First-principles data

At the r²SCAN level, V4N2PAs(11-20) surface in P-6m2, hexagonal (7.5-Å-thick slab) shows an average DOS within approximately ±0.2 eV of the Fermi level of 0.648 states/eV per atom.
According to r²SCAN, a neutral cobalt monovacancy in Co2PtNiAl4 in R-3m, rhombohedral (32-atom host supercell) (remark: doubtful) has an average DOS within approximately ±0.4 eV of the Fermi level of 0.249 states/eV per atom, a spin polarization near the Fermi level of 9.55 %, a net spin magnetisation per cell of 7.732 μB and a largest local spin magnetic moment μ_spin of 1.319 μB.
At the PBEsol level, Ta2W in P-3m1 shows an average DOS within approximately ±0.2 eV of the Fermi level of 0.955 states/eV per atom and a ⟨v_F⟩ of 4.855 10⁵ m/s.
At the PBEsol level, TiTaCo2(110) surface in P4/mmm, tetragonal (4.0-Å-thick slab) shows an average DOS within approximately ±0.2 eV of the Fermi level of 0.993 states/eV per atom.
At the PBEsol level, YWB4 in Pbam shows a mean atomic volume of 10.4 Å^3/atom.
According to PBEsol, a germanium-for-antimony substitution (8-fold site) in CuZr2Sb3 in P-4m2, tetragonal (1/12 substitution) has a unit cell dimension a of 3.860 angstrom, a unit-cell parameter c of 8.524 angstrom, an average bond length at the dopant site (8 nearest neighbors) of 2.775 angstrom and a change in cell volume per atom of -1.222 %.
According to SevenNet-0 (machine-learned potential), FeRh2Pt in I-4m2, tetragonal has a lowest optical phonon frequency at Γ (imaginary shown as negative) of 110.5 cm⁻¹.
According to LDA, a phosphorus-for-selenium substitution (next to 1 As and 1 Se) in As2Se5 in Fdd2, orthorhombic (1/20 substitution) (remark: doubtful) has a calculated widest gap in the density of states around E_F of 0.652 eV.